HSE gives the Se vacancy (V_Se) in orthorhombic Zn₄CdSe₄S (Imm2) (site 4d at 0 0.3 0.27) (remark: further charges may be stable) a (2+/0) transition level above the valence band of 1.54 eV and a (2+/0) transition level below the conduction band of 0.76 eV.
HSE gives S replacing O (S_O) in monoclinic Li₂O₂ (C2/m) a (+/0) donor level above the valence band of 0.98 eV and a (+/0) donor level below the conduction band of 3.93 eV.
HSE predicts that a Mg interstitial defect (Mgᵢ) in diamond (C) (remark: further charges may be stable) has a no-phonon line energy for electron trapping by the defect in charge state +2 of 2.99 eV, a reorganization energy for electron capture by the q = +2 defect of 1.42 eV, an average vibrational quantum for electron capture by a centre of charge +2 of 48 meV, a HR factor S, lower limit (e⁻ capture, charge state +2) of 29.4, a classical NMP barrier (e⁻ capture, initial charge state +2) of 0.44 eV and a PL peak position for radiative electron capture by the +2 charge state of 1.58 eV.
HSE predicts that the calcium titanate-type Al₂MgO₄ (001) surface (outermost layer half a plane of O, subsurface Al, from the bulk band edges) has an electron affinity χ of 1.23 eV.
r²SCAN predicts that the orthorhombic AlTi₃N (130) surface (Cmcm) (outermost layer Al, subsurface 3 Ti) has a work function Φ of 3.94 eV.
r²SCAN gives a random substitutional alloy of Ba₄Nb₀.₅Ta₁.₅O₉ (P6₃/m) an energy of mixing of -0.1 meV/atom, a regular-solution coefficient of the mixing energy of -0.006 eV per shared site, a D_calc of 6.32 g cm⁻³ and an excess volume over the linear Vegard interpolation between end members of -0.1 %.
r²SCAN+rVV10 predicts that a random substitutional alloy of Bi₁.₄₂₉Sb₂.₅₇₁GeTe₇ (P3̄m1) has a formation energy per atom of -0.16 eV per atom.
r²SCAN+rVV10 with HSE06 band edges gives Se replacing S (Se_S) in monoclinic NbS₃ (P2₁/c) (site 4e at 0.38 0.16 0.59, in the growth that favours it most) an energy of formation for net charge +2 with the electron chemical potential at the VBM of 0.33 eV and an energy of formation for net charge 0 with the electron chemical potential at the VBM of 0.19 eV.
r²SCAN gives the cubic SnNi₄U (100) surface (F4̄3m) (outermost layer half a plane of U, subsurface 2 Ni) a work function Φ of 3.44 eV.
HSE gives S replacing O complexed with interstitial O (S_O–Oᵢ) in m-HfO₂ (remark: S_O–O_i(+6) has rearranged away from the named sites; S_O–O_i(+6) may not be converged; the host may rearrange around S_O(+6); S_O(+6) may not be converged) a binding energy of the complex (S_O⁶⁺ + Oᵢ⁰ -> (S_O–Oᵢ)⁶⁺, positive = bound) of 3.33 eV.
r²SCAN gives the (100) surface of Pt2GaSn (P21/m) (ending in Ga over Sn) a surface energy σ of 1.26 J/m^2.
r²SCAN+rVV10 gives InRhCl6 (C2) a formation energy per atom of -1.20 eV per atom.